compound  space group  system  method  remark  result  measured
MgMoN2  P6_3/mmc  W interstitial (W_i)  the study of a defect in HSE06 (with r2SCAN's lattice and size correction)  -  HSE06 donor ionization energy 0.72 eV; HSE06 depth of the defect's deepest level from the nearer band edge 0.41 eV  -
BCoFe  Fmmm  -  r²SCAN  -  bulk elastic modulus 263 GPa  -
MgZn2Se3  Imm2  -  HSE  -  computed VBM–CBM gap 2.82 eV  -
BeIr(110) surface  Pm-3m  -  r²SCAN  on (110), next to Be and Ir, at a higher saddle than the lowest, with the bond at 1.23 Å  transition-state (TS) energy for N2 splitting at the r2SCAN level 0.831 eV  -
CaLa12Ni6  Im-3  -  r2SCAN+rVV10  -  V/N 28.9 Å³ per atom  -
AgO2Pd  P2/m  -  r²SCAN  -  density 7.75 g/cm3; E_hull (compound itself excluded from the hull) -27 meV/atom; atomisation energy per atom 3.59 eV/atom  -
ordered As2Se0.75S2.25  P-1  -  HSE06+D3  -  magnetization M 0.00 μB/atom  -
zinc-blende InP  F-43m  Sn on P's site  the study of a defect (r2SCAN+rVV10, along one configuration coordinate)  -  FWHM of the defect emission band at room temperature 0.27 eV; Huang-Rhys factor of the defect 9.9  -
K2NiF4-type FeO4Sr2  -  -  r2SCAN, for its lowest face  -  surface energy 0.65 J/m²; Φ 2.54 eV  -
CsFe2S3  Cmcm  -  r²SCAN  -  G 11 GPa; E 26 GPa  -
ordered Mg0.5Cd0.5Te0.25Se0.75(101) surface  C2  -  r2SCAN+rVV10  -  VBM depth below vacuum 6.13 eV  -
Ir3Mg2Zr  P-3m1  -  r²SCAN  -  formation energy per atom -0.68 eV/atom  -
AlN  -  -  GGA-PBEsol  -  bulk elastic modulus 201 GPa  bulk modulus = 210 GPa (wurtzite, 300 K, adiabatic, derived from single-crystal stiffnesses)
AgGePS  Pca2_1  -  the study of doping limits (r2SCAN+rVV10, against HSE06's band edges)  -  CBM energy minus n-type Fermi-level pinning energy 0.39 eV  -
CaTi2SnO6  Pmn21  -  HSE  -  computed minimum direct energy gap 2.07 eV; computed E_g (with SOC) 2.07 eV  -
pyrite-type MgTe2  Pa-3  -  G0W0@r2SCAN (with r2SCAN's spin-orbit coupling added)  -  computed E_g^dir (G0W0+SOC) 2.15 eV; computed direct QP gap minus fundamental QP gap (G_0W_0, SOC included) 0.00 eV  -